Computed values

## removal of one neutral hydrogen atom from a free, rearranged WH2Cl4⁺ ion to leave WHCl4⁺
ωB97M-V//ωB97X-D3(BJ) results
remark: not checked against measurements
dissociation energy at 0 K: 2.60 eV

## the gas-phase dissociation MoF2Cl3⁻ → MoF2Cl2⁻ + Cl
ωB97M-V//ωB97X-D3(BJ) results
remark: not checked against measurements
dissociation energy at 0 K: 3.60 eV

## TiHCl3⁺(g) dissociating from its rearranged geometry to TiHCl2(g) and Cl⁺(g)
ωB97M-V//ωB97X-D3(BJ) results
remark: not checked against measurements
dissociation energy at 0 K: 8.04 eV

## gas-phase dissociation HfMe3⁺ → HfMe2⁺ + CH3
ωB97M-V//ωB97X-D3(BJ) results
remark: not checked against measurements
dissociation energy at 0 K: 3.32 eV

## gas-phase dissociation CH2NMe2⁻ → NMe2 + CH2⁻, parent molecule: dimethylaminomethyl radical
ωB97M-V//ωB97X-D3(BJ) results
remark: not checked against measurements; the ion is at best metastable
dissociation energy at 0 K: 3.15 eV

## the gas-phase dissociation TeO2(OH)2⁺ → TeO2(OH) + OH⁺
ωB97M-V//ωB97X-D3(BJ) results
remark: not checked against measurements
dissociation energy at 0 K: 4.68 eV

## gas-phase dissociation PEt⁻ → P + C2H5⁻
ωB97M-V//ωB97X-D3(BJ) results
remark: not checked against measurements
dissociation energy at 0 K: 3.66 eV

## the gas-phase dissociation RuS⁺ → Ru⁺ + S
ωB97M-V//ωB97X-D3(BJ) results
remark: not checked against measurements; unsure, as CCSD(T) disagrees; includes a large, rough spin-orbit shift; a ground state's spin is unsure; an atom's spin-orbit lowering may be too small
dissociation energy at 0 K: 2.46 eV

## the gas-phase dissociation SnH2Br⁻ → SnH2 + Br⁻
ωB97M-V//ωB97X-D3(BJ) results
remark: not checked against measurements
dissociation energy at 0 K: 1.62 eV

## dissociation of Rh(NH3)⁻ into Rh⁻ and NH3 in the gas phase
ωB97M-V//ωB97X-D3(BJ) results
remark: not checked against measurements; unsure, as CCSD(T) disagrees; an atom's spin-orbit lowering may be too small; more diffuse functions might bind the anion more; the ion is at best metastable; a dipole-bound anion wouldn't show in this basis
dissociation energy at 0 K: 0.03 eV

## gas-phase dissociation ZnCl2(SMe2)⁺ (in loosely held pieces) → ZnCl(SMe2) + Cl⁺
ωB97M-V//ωB97X-D3(BJ) results
remark: not checked against measurements
dissociation energy at 0 K: 8.63 eV

## gas-phase reaction TaO(OH)⁻ → TaO + OH⁻
ωB97M-V//ωB97X-D3(BJ) results
remark: not checked against measurements
dissociation energy at 0 K: 4.48 eV